Calculated properties

At the DFT-LDA level, Al2Ge2O5 (space group P-3m1) shows a calculated band gap of 0.00 eV.

At the vdW-DF level, the barium lead hafnium oxide BaPbHf₂O₆ (space group P4/mmm) ((001) in-plane biaxial strain of -2.4%, no out-of-plane cell relaxation) (remark: doubtful) shows a hole mass (harmonic mean over directions) of 0.540 m_e.

According to PET-OMAD-S (machine-learned potential), a sheet of InI (-1.6% biaxial strain in its plane) has an energy relative to the unstrained cell of 2.896 meV/atom and a mean in-plane stress, positive in tension of -0.523 N/m.

At the DFT (PBE) level, the hafnium tungsten oxide HfWO₅ (space group Pm) ([100] axis strained uniaxially by +0.75%) shows a calculated band gap of 0.65 eV.